First-principles data

When MoO2Cl2 adsorbed on a full inhibitor layer of aniline (bound by aniline → C6H6N* + ½ H2; 4.5 per nm²), less one molecule per cell, on pristine TiN(100) (slab cell with a surface area of 1.78 nm²) is calculated with r2SCAN+rVV10, the d(Mo_ads–N_surf), shortest is 2.10 Å, the d(O_ads–Ti_surf), shortest is 1.85 Å, the Δz of the precursor's Mo from the undisturbed layer's top heavy atom, positive above it is -3.6 Å and the Bader charge of the adsorbate is -1.25 e.